Computed values

r2SCAN ΔSCF on r2SCAN+rVV10 geometries run on bare amorphous InGaZnO4 substrate, surface Ga atom (bonded to 4 O, and to S of the adsorbate; 1.7 Å below the adsorbate-free surface's top heavy atom) beside intact adsorbed H2S, coverage 0.86 per nm² (remark: its lab check passed, but had no case like this; one small patch, and a learned potential made the glass; at best metastable, as a reacted form is lower) finished: Ga 2p3/2 CLS relative to the substrate component = -0.16 eV, initial-state part of BE(Ga 2p3/2) − BE(substrate Ga 2p3/2) = -0.34 eV, final-state contribution to the Ga 2p3/2 core-level shift relative to the substrate peak = 0.18 eV